Task: estimate the G0W0 from r²SCAN+U with spin-orbit coupling result for spinel CoFe2O4 in Fd-3m (start: r²SCAN+U).
Answer: r²SCAN+U-based G₀W₀ fundamental gap including spin–orbit interaction 1.77 eV and energy separation between spin-up and spin-down CBMs from one-shot GW on r2SCAN+U with spin-orbit interaction 2.13 eV

Task: estimate the G0W0 from r²SCAN+U with spin-orbit coupling result for Al2VO5 in Cmcm (start: r²SCAN+U).
Answer: r²SCAN+U-based G₀W₀ fundamental gap including spin–orbit interaction 1.90 eV and energy separation between spin-up and spin-down CBMs from one-shot GW on r2SCAN+U with spin-orbit interaction 0.73 eV